| compound | symmetry | case | method | remark | result |
|---|---|---|---|---|---|
| BaTiP$_{2}$ | R$\bar{3}$m, no. 166 | on the lattice of BaHfP2 | rev-vdW-DF2 | - | DOS within ~0.2 eV of E$_{F}$ 0.282 states/eV per atom; Fermi velocity averaged over the Fermi surface 4.371 10⁵ m/s |
| NiGe3S2Te2 | R-3m | on the lattice of SnGe3S2Te2 | r²SCAN | - | DOS within ~0.2 eV of E$_{F}$ 0.212 states/eV per atom; spin polarisation near the Fermi level -93.79 %; maximum local spin moment 1.430 μB |
| Sc$_{2}$Co$_{3}$Sn$_{2}$ | R3m, no. 160 | - | BEEF-vdW | - | DOS within ~0.2 eV of E$_{F}$ 0.688 states/eV per atom |
| Ti$_{2}$NiAl$_{3}$ | R$\bar{3}$m, no. 166 | on the lattice of Hf2NiAl3 | LDA | - | DOS within ~0.2 eV of E$_{F}$ 1.207 states/eV per atom; maximum local spin moment 0.000 μB |
| AsS | P63mc | - | LDA | doubtful | DOS within ~0.2 eV of E$_{F}$ 0.829 states/eV per atom |
| TaNbPt | Fmmm, no. 69 | on the lattice of TaNbNi | rev-vdW-DF2 | - | DOS within ~0.2 eV of E$_{F}$ 0.819 states/eV per atom |
| MoReS$_{4}$ | P$\bar{6}$m2, no. 187 | - | rev-vdW-DF2 | - | DOS within ~0.2 eV of E$_{F}$ 0.591 states/eV per atom; spin polarisation near the Fermi level 8.94 %; maximum local spin moment 0.239 μB |
| Ca$_{3}$Cd$_{2}$As$_{4}$ | C2/m, no. 12 | - | LDA | - | DOS within ~0.2 eV of E$_{F}$ 0.150 states/eV per atom |
| scandium phosphide | P$\bar{6}$m2, no. 187 | +3% uniaxial strain along [11-20] | HSE12 | - | DOS within ~0.2 eV of E$_{F}$ 0.050 states/eV per atom |
| Ir7Hg | Fm-3m | -1.5% biaxial strain in the (111) plane | r²SCAN | - | DOS within ~0.2 eV of E$_{F}$ 0.940 states/eV per atom; energy relative to the unstrained structure 14.27 meV atom⁻¹; average in-plane normal stress (+ tensile, − compressive) -10.57 GPa |
| D022-TiNi$_{3}$ | - | - | PBEsol | - | DOS within ~0.2 eV of E$_{F}$ 0.792 states/eV per atom; Fermi velocity averaged over the Fermi surface 2.173 10⁵ m/s |
| Sn6NO | R-3 | - | LDA | - | DOS within ~0.2 eV of E$_{F}$ 0.553 states/eV per atom |
| PtAlNi | P3m1 | - | AM05 | - | DOS within ~0.2 eV of E$_{F}$ 0.770 states/eV per atom |
| FeRh$_{4}$Si$_{2}$ | R$\bar{3}$m, no. 166 | - | OFR2 | - | DOS within ~0.2 eV of E$_{F}$ 0.282 states/eV per atom; spin polarisation near the Fermi level 26.98 %; maximum local spin moment 3.067 μB |
| TiAl$_{6}$ | C2/m, no. 12 | - | HSE06 | - | DOS within ~0.2 eV of E$_{F}$ 0.484 states/eV per atom; arithmetic mean of the Voigt and Reuss shear moduli 24.60 GPa; Young's modulus (Voigt–Reuss–Hill average) 67.69 GPa; isotropic Poisson ratio (VRH) 0.376; v$_{L}$ (polycrystal) 6.389 km s⁻¹; polycrystalline shear wave velocity 2.848 km s⁻¹ |
| tetragonal YC2 | I4/mmm | +1% uniaxial strain along [110] | r²SCAN | - | DOS within ~0.2 eV of E$_{F}$ 0.243 states/eV per atom; Fermi velocity averaged over the Fermi surface 9.592 10⁵ m/s; energy relative to the unstrained structure 0.828 meV atom⁻¹; uniaxial normal stress (compression negative) 1.945 GPa |